Crystal; Symmetry; System; Theory; Result
WSe2; -; W recoil, 2H polytype, coordination 6 to Se, 150-atom box at 0 K, r2SCAN+rVV10-relaxed lattice, recoil direction about 3° from [-1010], 38° away from a neighbour bond, impact parameter 1.6 Å relative to the W atom 2.9 Å ahead, single 42.8 eV recoil trajectory; r²SCAN molecular dynamics; "recoil atom displacement after 1060.85 fs 3.17 Å; recoil atom displacement after 1585.16 fs 3.04 Å"
AlSb; F-43m; recoiling Al atom, bonded to 4 Sb, 144-atom cell at 0 K, kicked about 3° off [111], 3° from pointing at a bonded neighbour, on a line that passes 0.1 Å from the Sb atom 2.7 Å ahead, one trajectory after a recoil of 13.1 eV; r²SCAN molecular dynamics; "recoil atom displacement after 408.19 fs 5.38 Å; recoil atom displacement after 607.85 fs 5.20 Å; recoil atom displacement after 914.64 fs 5.11 Å"